A slab model of the (110) surface of intermetallic LaAu$_{2}$ (approximately 8 Å thick, with In on the outermost Au sites) was studied in DFT (PBE), where its density of states N(E) averaged over approximately E$_{F}$ ± 0.2 eV equals 0.976 states/eV per atom. ordered W$_{0.5}$Mo$_{0.5}$Si$_{2}$ (No. 123) was studied in DFT (PBE), where its density of states N(E) averaged over approximately E$_{F}$ ± 0.2 eV equals 0.081 states/eV per atom. A 2D form of HfVS$_{4}$ (hafnium vanadium sulfide) (No. 12) (thickness 1 layer) was studied in DFT (PBEsol), where its density of states N(E) averaged over approximately E$_{F}$ ± 0.2 eV equals 0.489 states/eV per atom, its spin polarization near E$_{F}$ equals 85.42 % and its maximum site-projected spin moment equals 1.005 Bohr magnetons. A 2D form of TiMoSe$_{4}$ (titanium molybdenum selenide) (No. 51) (2 ML) was studied in PBE+D2, where its density of states N(E) averaged over approximately E$_{F}$ ± 0.2 eV equals 0.544 states/eV per atom. The (100) surface of CuAs2 (Pnnm) (4.7 Å film) was studied in PW91, where its density of states N(E) averaged over approximately E$_{F}$ ± 0.2 eV equals 0.696 states/eV per atom. The (110) surface of MgAg2 (C2/m) (11.9 Å film) was studied in DFT (PBE) (remark: doubtful), where its density of states N(E) averaged over approximately E$_{F}$ ± 0.2 eV equals 0.396 states/eV per atom. The (001) surface plane of bcc iron (thickness t = 4.3 Å) was studied in DFT (PBEsol), where its density of states N(E) averaged over approximately E$_{F}$ ± 0.2 eV equals 1.220 states/eV per atom, its spin polarization near E$_{F}$ equals -72.02 % and its maximum site-projected spin moment equals 3.096 Bohr magnetons. Within DFT (PBEsol), the (010) surface plane of intermetallic AuCuSn$_{2}$ (No. 44) (thickness t = 15.7 Å) is found to have a density of states N(E) averaged over approximately E$_{F}$ ± 0.2 eV of 0.433 states/eV per atom. The (11-20) surface of LaNi2Si (R-3m) (6.0 Å film) was studied in DFT (PBEsol), where its density of states N(E) averaged over approximately E$_{F}$ ± 0.2 eV equals 1.016 states/eV per atom. A 2D form of SnNbSe$_{2}$Te$_{2}$ (No. 10) (thickness 1 layer) was studied in PBE+D3(BJ), where its density of states N(E) averaged over approximately E$_{F}$ ± 0.2 eV equals 0.364 states/eV per atom. The (100) surface of rutile VO2 (P42/mnm) (11.5 Å film) was studied in PBE+U (remark: doubtful: the cells may be in different spin or electronic states, so their differences needn't come from the stated change), where its density of states N(E) averaged over approximately E$_{F}$ ± 0.2 eV equals 0.196 states/eV per atom. The (010) surface of Ta2AsP (Imm2) (5.1 Å film) was studied in DFT (PBE), where its density of states N(E) averaged over approximately E$_{F}$ ± 0.2 eV equals 0.808 states/eV per atom. Within r2SCAN meta-GGA, the (100) surface plane of intermetallic Cu$_{3}$Al$_{4}$ (No. 12) (thickness t = 13.1 Å) is found to have a density of states N(E) averaged over approximately E$_{F}$ ± 0.2 eV of 0.325 states/eV per atom. TiVC$_{2}$ (titanium vanadium carbide) (No. 166) was studied in DFT (PBE), where its density of states N(E) averaged over approximately E$_{F}$ ± 0.2 eV equals 0.422 states/eV per atom and its average v$_{F}$ equals 4.074 10⁵ m/s. Within PBE+D3(BJ), a 2D form of Bi$_{3}$Se$_{4}$ (bismuth selenide) (No. 166) (2 ML) is found to have a density of states N(E) averaged over approximately E$_{F}$ ± 0.2 eV of 0.364 states/eV per atom. Within DFT (PBEsol), the (010) surface plane of PtNiGe$_{2}$ (platinum nickel germanide) (No. 26) (thickness t = 6.0 Å) is found to have a density of states N(E) averaged over approximately E$_{F}$ ± 0.2 eV of 0.628 states/eV per atom. Within r2SCAN meta-GGA, the (001) surface plane of intermetallic NiCu$_{6}$ (No. 12) (thickness t = 7.6 Å) is found to have a density of states N(E) averaged over approximately E$_{F}$ ± 0.2 eV of 0.430 states/eV per atom. The (11$\bar{2}$0) surface plane of TaWN$_{2}$ (tantalum tungsten nitride) (No. 156) (thickness t = 4.5 Å) was studied in DFT (PBEsol), where its density of states N(E) averaged over approximately E$_{F}$ ± 0.2 eV equals 0.374 states/eV per atom. The (110) surface of PdSn4 (Ccce) (11.2 Å film) was studied in DFT (PBEsol), where its density of states N(E) averaged over approximately E$_{F}$ ± 0.2 eV equals 0.411 states/eV per atom. Within optB88-vdW, LaIrGe3 (I4mm) is found to have a density of states N(E) averaged over approximately E$_{F}$ ± 0.2 eV of 0.281 states/eV per atom. The (010) surface plane of NiCoGeSi (No. 26) (thickness t = 17.4 Å) was studied in DFT (PBEsol), where its density of states N(E) averaged over approximately E$_{F}$ ± 0.2 eV equals 0.356 states/eV per atom. Within DFT (PBEsol), the (010) surface of FeB-type TiSi (Pnma) (7.3 Å film) is found to have a density of states N(E) averaged over approximately E$_{F}$ ± 0.2 eV of 0.689 states/eV per atom. The (010) surface plane of HfTa$_{2}$C$_{3}$ (hafnium tantalum carbide) (No. 71) (thickness t = 6.7 Å) was studied in optB88-vdW, where its density of states N(E) averaged over approximately E$_{F}$ ± 0.2 eV equals 0.217 states/eV per atom. Within DFT (PBE), the (100) surface of costibite CoSbS (Pmn21) (8.9 Å film) is found to have a density of states N(E) averaged over approximately E$_{F}$ ± 0.2 eV of 0.669 states/eV per atom.